- ordered LuIn0.5Ga0.5N2 [No. 38]: GGA-PBEsol Debye temperature from elastic constants 307.5 K
- ordered In0.5Ga0.5Sb [No. 8]: GGA-PBEsol Debye temperature from elastic constants 215.0 K
- WPt [No. 38]: HSE Debye temperature from elastic constants 363.1 K
- In3Al3As5Sb [No. 8]: PET-OMAD-S (machine-learned potential) Debye temperature from elastic constants 267.0 K
- Cd3MgSTe3 [P3m1]: GGA-PBEsol Debye temperature from elastic constants 169.2 K
- BaCuIn [P-6m2]: GGA-PBEsol Debye temperature from elastic constants 149.2 K
- In4NP2As [No. 25]: GGA-PBEsol Debye temperature from elastic constants 277.7 K
- AgSn2Te3 [No. 71]: GGA-PBEsol Debye temperature from elastic constants 188.4 K